Calculated properties

Formula & Space group & Functional & Result \\
\hline
NiSr3C4 & C2/m, no. 12 & r²SCAN & unscreened free-electron (Drude) plasma energy 2.60 eV; minimum Drude plasma frequency over polarization directions 1.87 eV; energy of the lowest plasmon mode 11.42 eV; solar absorptivity of the opaque material 65 %; visible transmittance T_vis at a film thickness of 10 nm 54 %; hyperbolic bandwidth 0.00 eV \\
TiCu3Cs2F12 & P2_1/c, no. 14 & r2SCAN shifted to the HSE06 gap & refractive index n at 589 nm for polarisation normal to (100) 1.49; refractive index n_c at 589 nm 1.55; RI at 589 nm (along b) 1.55 \\